| Compound | Space group | System | Functional | Remark | Result |
|---|---|---|---|---|---|
| metal-insulator-metal stack (amorphous ZrO2, TiN(001) electrodes, O excess of 5.2 atoms/nm²) | - | Zr atom (bonded to 6 O at 2.08 to 2.25 Å and 1 N at 2.72 Å; 1.9 Å from the defect's centre; 2.7 Å into the amorphous ZrO2 from the electrode's outer plane) at an O vacancy (2.0 Å into the amorphous ZrO2 from the electrode's outer plane) in a stack | r2SCAN ΔSCF | atoms' shifts narrowly missed their lab check; one small model of the interface; includes a wider rearrangement of the stack; atoms move off their sites; the defect has rebonded away from its first site; a final state screened by an electron from the metal, up to 1 eV under the poorly screened one; the shift's zero is unsure by a few tenths of an eV | Zr 3d binding energy shift with respect to the average in defect-free amorphous ZrO2 at 3–5.5 Å from the metal 0.16 eV |
| nickel monosilicide (NiSi) | Pnma, No. 62 | Os_Ni | RPBE on r2SCAN geometries | not checked against measurements | solution energy of Os relative to bulk Os and bulk Ni 0.34 eV |
| amorphous ternary oxide containing indium and gallium in a mole ratio of 1 to 1 | - | O atom (bonded to 3 In; 3.00 Å from the defect) at an O vacancy (charge +2; the missing O was bonded to 3 In and 1 Ga; nearest metals In at 2.4 Å, In at 2.4 Å, Ga at 2.5 Å, In at 2.6 Å and Ga at 3.1 Å) | DFT (r2SCAN) | such values missed their lab check; a learned potential made the glass; includes a lasting rearrangement of the glass | ¹⁷O quadrupolar coupling constant C_Q 5.54 MHz; quadrupolar asymmetry 0.28 |
| the reaction Al(CH3)2Cl2* + NiCl* → Al(CH3)Cl2* + Ni(CH3)Cl* on Al-terminated Ni2Al3(10-11) | - | - | optB88-vdW//rev-vdW-DF2 | the same calculation in rev-vdW-DF2 missed its lab check; the saddle is only one stage's, and another may be higher; DFT didn't follow the whole path | barrier height from the separately adsorbed reactants 0.33 eV |